Relaxed structures from a DFT study of CHCCH adsorbed on Hf/N-terminated HfN(100)

They can include metastable forms and reference structures, such as a clean host or a free molecule. Learned potentials proposed many of the starting structures, and made any amorphous part.

A slab (C3H2Hf40N40), relaxed in rev-vdW-DF2 with the first 40 atoms held:
85
Lattice="10.1277 0 0 0 10.1277 0 0 0 22.5" pbc="T T F"
N 0.01 0 6
Hf 5.074 0 6
N 3.048 1.013 6
Hf 8.112 1.013 6
Hf 1.023 2.026 6
N 6.087 2.026 6
Hf 4.061 3.038 6
N 9.125 3.038 6
N 2.035 4.051 6
Hf 7.099 4.051 6
Hf 0.01 5.064 6
N 5.074 5.064 6
Hf 3.048 6.077 6
N 8.112 6.077 6
N 1.023 7.089 6
Hf 6.087 7.089 6
N 4.061 8.102 6
Hf 9.125 8.102 6
Hf 2.035 9.115 6
N 7.099 9.115 6
Hf 0.01 0 8.265
N 5.074 0 8.265
Hf 3.048 1.013 8.265
N 8.112 1.013 8.265
N 1.023 2.026 8.265
Hf 6.087 2.026 8.265
N 4.061 3.038 8.265
Hf 9.125 3.038 8.265
Hf 2.035 4.051 8.265
N 7.099 4.051 8.265
N 0.01 5.064 8.265
Hf 5.074 5.064 8.265
N 3.048 6.077 8.265
Hf 8.112 6.077 8.265
Hf 1.023 7.089 8.265
N 6.087 7.089 8.265
Hf 4.061 8.102 8.265
N 9.125 8.102 8.265
N 2.035 9.115 8.265
Hf 7.099 9.115 8.265
Hf 5.068 0.003 10.527
Hf 8.131 1.003 10.52
Hf 1.008 2.002 10.53
Hf 4.059 3.042 10.531
Hf 7.102 4.047 10.531
Hf 0.024 5.087 10.53
Hf 3.03 6.086 10.52
Hf 6.093 7.086 10.527
Hf 9.162 8.115 10.52
Hf 1.999 9.102 10.52
N 0.009 0.002 10.584
N 3.039 1.004 10.566
N 6.093 2.02 10.554
N 9.13 3.043 10.563
N 2.031 4.046 10.563
N 5.068 5.07 10.554
N 8.121 6.085 10.566
N 1.023 7.088 10.584
N 4.053 8.105 10.569
N 7.108 9.112 10.569
Hf 3.051 1.015 12.712
Hf 6.078 2.03 12.705
Hf 9.118 3.041 12.709
Hf 2.043 4.048 12.709
Hf 5.083 5.059 12.705
Hf 8.11 6.074 12.713
Hf 4.07 8.099 12.712
Hf 7.09 9.118 12.712
N 8.103 1.018 12.806
N 1.024 2.028 12.834
N 0.009 5.061 12.834
N 3.058 6.071 12.806
N 9.099 8.106 12.754
N 2.061 9.111 12.753
N 5.07 0.001 12.854
N 4.057 3.042 12.859
N 7.103 4.047 12.859
N 6.091 7.088 12.853
Hf 1.038 7.095 12.974
Hf 10.123 10.122 12.975
C 0.874 7.347 15.202
C 0.163 9.872 15.202
C 0.518 8.61 15.333
H 0.538 0.517 15.884
H 0.502 6.575 15.886

A slab (C3H2Hf40N40), relaxed in rev-vdW-DF2 with the first 40 atoms held:
85
Lattice="10.1277 0 0 0 10.1277 0 0 0 22.5" pbc="T T F"
N 0.01 0 6
Hf 5.074 0 6
N 3.048 1.013 6
Hf 8.112 1.013 6
Hf 1.023 2.026 6
N 6.087 2.026 6
Hf 4.061 3.038 6
N 9.125 3.038 6
N 2.035 4.051 6
Hf 7.099 4.051 6
Hf 0.01 5.064 6
N 5.074 5.064 6
Hf 3.048 6.077 6
N 8.112 6.077 6
N 1.023 7.089 6
Hf 6.087 7.089 6
N 4.061 8.102 6
Hf 9.125 8.102 6
Hf 2.035 9.115 6
N 7.099 9.115 6
Hf 0.01 0 8.265
N 5.074 0 8.265
Hf 3.048 1.013 8.265
N 8.112 1.013 8.265
N 1.023 2.026 8.265
Hf 6.087 2.026 8.265
N 4.061 3.038 8.265
Hf 9.125 3.038 8.265
Hf 2.035 4.051 8.265
N 7.099 4.051 8.265
N 0.01 5.064 8.265
Hf 5.074 5.064 8.265
N 3.048 6.077 8.265
Hf 8.112 6.077 8.265
Hf 1.023 7.089 8.265
N 6.087 7.089 8.265
Hf 4.061 8.102 8.265
N 9.125 8.102 8.265
N 2.035 9.115 8.265
Hf 7.099 9.115 8.265
Hf 5.068 0.003 10.528
Hf 8.109 1.01 10.531
Hf 1.026 2.027 10.531
Hf 4.067 3.035 10.528
Hf 7.115 4.071 10.528
Hf -0.001 5.1 10.521
Hf 3.026 6.089 10.517
Hf 6.109 7.076 10.517
Hf 9.136 8.066 10.522
Hf 2.02 9.095 10.529
N 3.042 1.005 10.553
N 6.093 2.033 10.553
N 9.131 3.047 10.567
N 2.029 4.058 10.568
N 5.069 5.068 10.567
N 8.112 6.073 10.583
N 1.023 7.092 10.583
N 4.066 8.098 10.567
N 7.106 9.108 10.568
N 0.004 10.118 10.567
Hf 0.011 0.005 12.715
Hf 3.05 1.018 12.707
Hf 6.085 2.019 12.707
Hf 9.124 3.033 12.714
Hf 2.043 4.043 12.712
Hf 5.076 5.056 12.706
Hf 4.059 8.109 12.706
Hf 7.092 9.122 12.712
N 7.099 4.049 12.834
N 0.025 5.044 12.752
N 3.061 6.072 12.802
N 6.074 7.093 12.802
N 9.11 8.121 12.755
N 2.035 9.116 12.835
N 8.113 1.009 12.857
N 1.022 2.028 12.857
N 4.065 3.042 12.859
N 5.07 10.123 12.859
Hf 8.111 6.091 12.972
Hf 1.024 7.073 12.974
C 8.408 6.103 15.201
C 0.732 7.036 15.202
C 9.634 6.567 15.332
H 8.012 5.333 15.874
H 1.132 7.786 15.895

A slab (C3H2Hf40N40), relaxed in rev-vdW-DF2 with the first 40 atoms held:
85
Lattice="10.1277 0 0 0 10.1277 0 0 0 22.5" pbc="T T F"
N 0.01 0 6
Hf 5.074 0 6
N 3.048 1.013 6
Hf 8.112 1.013 6
Hf 1.023 2.026 6
N 6.087 2.026 6
Hf 4.061 3.038 6
N 9.125 3.038 6
N 2.035 4.051 6
Hf 7.099 4.051 6
Hf 0.01 5.064 6
N 5.074 5.064 6
Hf 3.048 6.077 6
N 8.112 6.077 6
N 1.023 7.089 6
Hf 6.087 7.089 6
N 4.061 8.102 6
Hf 9.125 8.102 6
Hf 2.035 9.115 6
N 7.099 9.115 6
Hf 0.01 0 8.265
N 5.074 0 8.265
Hf 3.048 1.013 8.265
N 8.112 1.013 8.265
N 1.023 2.026 8.265
Hf 6.087 2.026 8.265
N 4.061 3.038 8.265
Hf 9.125 3.038 8.265
Hf 2.035 4.051 8.265
N 7.099 4.051 8.265
N 0.01 5.064 8.265
Hf 5.074 5.064 8.265
N 3.048 6.077 8.265
Hf 8.112 6.077 8.265
Hf 1.023 7.089 8.265
N 6.087 7.089 8.265
Hf 4.061 8.102 8.265
N 9.125 8.102 8.265
N 2.035 9.115 8.265
Hf 7.099 9.115 8.265
Hf 8.121 0.999 10.519
Hf 1.018 2.012 10.539
Hf 4.055 3.038 10.539
Hf 7.104 4.074 10.526
Hf 10.12 5.068 10.521
Hf 3.06 6.071 10.527
Hf 6.117 7.091 10.534
Hf 9.114 8.101 10.48
Hf 2.017 9.13 10.533
Hf 5.078 10.123 10.529
N 3.047 1.01 10.563
N 6.095 2.027 10.568
N 9.119 3.037 10.568
N 2.024 4.053 10.557
N 5.083 5.07 10.556
N 8.117 6.075 10.582
N 1.026 7.09 10.564
N 4.064 8.1 10.574
N 7.103 9.12 10.599
N 0.002 10.124 10.616
N 9.177 8.053 12.585
Hf 3.029 1.015 12.723
Hf 6.072 2.025 12.707
Hf 9.129 3.048 12.713
Hf 2.047 4.054 12.705
Hf 5.074 5.062 12.713
Hf 1.022 7.078 12.707
Hf 4.073 8.106 12.717
N 8.091 1.083 12.752
N 7.102 4.065 12.84
N 0.019 5.054 12.823
N 6.084 7.097 12.825
Hf 7.149 9.127 12.836
N 1.007 2.014 12.859
N 4.058 3.036 12.866
N 3.051 6.079 12.852
Hf 8.119 6.108 12.948
N 2.02 9.11 12.857
N 5.081 10.126 12.857
Hf 10.06 10.091 12.913
C 8.665 9.387 14.835
C 8.559 6.77 15.126
C 8.572 8.083 15.145
H 8.117 10.117 15.453
H 9.133 6.19 15.86

A slab (C3H2Hf40N40), relaxed in rev-vdW-DF2 with the first 40 atoms held:
85
Lattice="10.1277 0 0 0 10.1277 0 0 0 22.5" pbc="T T F"
N 0.01 0 6
Hf 5.074 0 6
N 3.048 1.013 6
Hf 8.112 1.013 6
Hf 1.023 2.026 6
N 6.087 2.026 6
Hf 4.061 3.038 6
N 9.125 3.038 6
N 2.035 4.051 6
Hf 7.099 4.051 6
Hf 0.01 5.064 6
N 5.074 5.064 6
Hf 3.048 6.077 6
N 8.112 6.077 6
N 1.023 7.089 6
Hf 6.087 7.089 6
N 4.061 8.102 6
Hf 9.125 8.102 6
Hf 2.035 9.115 6
N 7.099 9.115 6
Hf 0.01 0 8.265
N 5.074 0 8.265
Hf 3.048 1.013 8.265
N 8.112 1.013 8.265
N 1.023 2.026 8.265
Hf 6.087 2.026 8.265
N 4.061 3.038 8.265
Hf 9.125 3.038 8.265
Hf 2.035 4.051 8.265
N 7.099 4.051 8.265
N 0.01 5.064 8.265
Hf 5.074 5.064 8.265
N 3.048 6.077 8.265
Hf 8.112 6.077 8.265
Hf 1.023 7.089 8.265
N 6.087 7.089 8.265
Hf 4.061 8.102 8.265
N 9.125 8.102 8.265
N 2.035 9.115 8.265
Hf 7.099 9.115 8.265
Hf 5.061 0.006 10.535
Hf 8.133 1.027 10.535
Hf 1.011 2.02 10.48
Hf 4.056 3.022 10.537
Hf 7.107 4.042 10.536
Hf 10.116 5.043 10.519
Hf 3.06 6.077 10.521
Hf 6.092 7.084 10.539
Hf 9.127 8.114 10.527
Hf 2.038 9.139 10.516
N 0.016 0.002 10.597
N 3.042 1.014 10.617
N 6.09 2.021 10.577
N 9.12 3.039 10.585
N 2.031 4.053 10.562
N 5.075 5.052 10.557
N 8.118 6.076 10.556
N 1.025 7.089 10.568
N 4.058 8.107 10.559
N 7.101 9.126 10.571
N 1.033 2.095 12.585
Hf 6.072 2.021 12.732
Hf 2.028 4.054 12.706
Hf 5.069 5.066 12.708
Hf 8.106 6.075 12.71
Hf 1.023 7.09 12.702
Hf 4.077 8.095 12.709
N 2.062 9.053 12.747
Hf 7.12 9.111 12.718
Hf 0.056 0.025 12.834
N 8.104 1.01 12.826
N 0.01 5.076 12.816
N 3.045 6.074 12.847
N 5.061 -0.001 12.855
Hf 2.964 0.994 12.913
N 4.046 3.027 12.865
N 7.103 4.043 12.851
N 6.092 7.088 12.866
N 9.138 8.111 12.857
Hf 9.14 3.021 12.951
C 1.422 0.718 14.834
C 0.564 1.704 15.144
C 9.894 2.748 15.126
H 1.427 9.933 15.452
H 10.008 3.551 15.865
